Simulation summary

With HSE06, we obtain for orthorhombic perovskite MgTiO3 [Pnma] a calculated density of 4.087 g/cc, an average nearest-neighbour interatomic distance of 1.964 Å, an a of 5.255 Å, a unit-cell parameter b of 7.385 Å, a length of lattice vector c of 5.032 Å and an average distance from Mg to its 8 nearest neighbors of 2.308 Å. In the lab, MgTiO3 (R-3) shows a density of 3.85 g/cm³. With mBEEF, we obtain for a neutral Mg interstitial in Mg3ZnSn2O8 [Imm2] (28-atom cell, from the pure elements) (remark: doubtful: it includes the strain energy of another functional's geometry) a ΔEf of 2.21 eV. Calculations on Zr substituting for Nb in NbFeNi2 [I4/mmm] (1 in 9) with PBEsol yield an energy of substitution of -0.19 eV. With r2SCAN+D3(BJ), we obtain for a freestanding sheet of 1T-HfS2 [P-3m1] (2-layer stack) an average nearest-neighbour interatomic distance of 2.536 Å, a geometric thickness (center to center of the outermost atoms) of 8.756 Å and a mean interlayer spacing ⟨d⟩ of 5.889 Å. With r2SCAN, we obtain for In4AlSb5 [I-4m2] an electron effective mass m* of 0.03 mₑ. Calculations on a neutral copper-on-iridium antisite (Cu_Ir) in CuIr2La2 [C2/m] (30-atom supercell) with mTASK yield a density of states within about 0.4 eV of the Fermi energy of 0.514 states/eV per atom. With r2SCAN, we obtain for gold-site nickel (Ni_Au) in Au2LaGe2 [I4/mmm] (1/10 substitution) an a of 4.445 Å, a length of lattice vector c of 10.40 Å, a ⟨dNN⟩ (dopant site, 4-fold coordination) of 2.420 Å and a ΔV_atom/V_atom of -1.820 %. Calculations on VGeO4(110) surface [I4_1md] (8.9-Å-thick slab) with LDA+U yield a net magnetization of 0.17 Bohr magnetons per atom. With HSE06, we obtain for the (100) surface of LaAg2Al2 [I4/mmm] (6.7 Å film) (remark: doubtful: it includes the strain energy of another functional's geometry) a surface energy of 1.21 J/m². Calculations on SrSc4Zn5 [P4/mmm] with PBEsol yield a cell volume per atom of 19.5 A^3/atom. With HSE12s, we obtain for GaPtBa(100) surface [P4/nmm] (11.6-Å-thick slab) a work function φ of 2.76 eV. Calculations on the neutral oxygen vacancy (V_O) (3-fold site) in Ti2Lu2O7 [C2/m] (33-site supercell, all Δμ = 0 relative to the elemental phases) with HSE06 yield a ΔEf of 6.30 eV.